crystal, functional, remark, result
non-crystalline Ti₀.₂₈Mg₀.₂₃Cu₀.₂₁N₀.₂₈, r2SCAN meta-GGA, a learned potential made the glass; the alloy has partly unmixed; some cells are partly ordered; this method failed its lab check, total thermal conductivity (600 K) 6.74 W/(m K)
a-Cu₀.₅₈Zr₀.₄₂, r2SCAN meta-GGA, a learned potential made the glass; this method failed its lab check, total thermal conductivity (600 K) 9.27 W/(m K)
amorphous Cu51La49, r2SCAN meta-GGA, a learned potential made the glass; this method failed its lab check, total thermal conductivity (600 K) 10.7 W/(m K)
amorphous Ni55P23Ta17W5, r2SCAN meta-GGA, a learned potential made the glass; this method failed its lab check, total thermal conductivity (100 K) 1.72 W/(m K); total thermal conductivity (150 K) 2.44 W/(m K); total thermal conductivity (200 K) 3.11 W/(m K); total thermal conductivity (250 K) 3.76 W/(m K); total thermal conductivity (400 K) 5.69 W/(m K); total thermal conductivity (500 K) 6.97 W/(m K)
a-Zr₀.₅₉Ti₀.₁₆B₀.₂₅, r2SCAN meta-GGA, a learned potential made the glass; this method failed its lab check, total thermal conductivity (600 K) 8.65 W/(m K)
a-W₀.₆₁Zr₀.₁₃Ti₀.₀₉Si₀.₁₇, r2SCAN meta-GGA, a learned potential made the glass; this method failed its lab check, total thermal conductivity (600 K) 9.04 W/(m K)
"a-Cu-La (25 at.% La, balance Cu)", r2SCAN meta-GGA, a learned potential made the glass; this method failed its lab check, total thermal conductivity (100 K) 2.24 W/(m K); total thermal conductivity (150 K) 3.19 W/(m K); total thermal conductivity (200 K) 4.10 W/(m K); total thermal conductivity (250 K) 5.00 W/(m K); total thermal conductivity (400 K) 7.70 W/(m K); total thermal conductivity (500 K) 9.52 W/(m K)
non-crystalline Mo₀.₃₄W₀.₁₆Si₀.₁B₀.₄, r2SCAN meta-GGA, a learned potential made the glass; this method failed its lab check, total thermal conductivity (600 K) 9.32 W/(m K)